Computed values

| Crystal | System | Method | Remark | ¹⁷O quadrupole coupling constant (C_Q) [MHz] | Electric field gradient asymmetry parameter |
|---|---|---|---|---|---|
| amorphous In-Ga-Zn oxide (In:Ga:Zn = 3:2:1) | O atom (bonded to 1 In and 3 Ga; to 3 Ga without the defect; 2.62 Å from the defect) at an O vacancy holding two H (charge +2; as one H on metal and a hydroxyl; the missing O was bonded to 2 In, 1 Ga and 1 Zn; nearest metals Zn at 1.8 Å, Ga at 1.9 Å, In at 2.8 Å, In at 2.8 Å and In at 3.2 Å) | r2SCAN | such values missed their lab check; a learned potential made the glass; the sign means little, as η is near 1 | 3.85 | 0.91 |
| non-crystalline In₂O₃ | O atom (bonded to 3 In at 2.04 to 2.11 Å) (the higher in coupling of 2 such), defect-free quenched configuration #5 | r2SCAN | such values missed their lab check; a learned potential made the glass | 5.34 | 0.33 |